According to r2SCAN, Sc$_2$Ir$_3$Si$_4$ [Cmce, #64] has a theoretical density of 9.48 g/cm^3, an energy relative to the most stable decomposition products of 45 meV atom⁻¹, a cohesive energy E$_c$ of 6.33 eV atom⁻¹ and a DOS at E$_F$ of 0.38 per eV per atom.
At the r2SCAN level, Tb2FeCo2 [Immm] shows a volume per atom of 18.0 A^3/atom.